formula	symmetry	system	method	remark	result
Nb5Cu	P4/mmm	-	PET-OMat-S (machine-learned potential)	-	lowest optical phonon frequency at Γ (imaginary shown as negative) 69.15 cm^-1
Ba2Au	I4/mmm	neutral Ba monovacancy, Ba-rich limit, 27-atom supercell	HSE06	doubtful: it includes the strain energy of another functional's geometry	defect formation enthalpy ΔHf 0.98 eV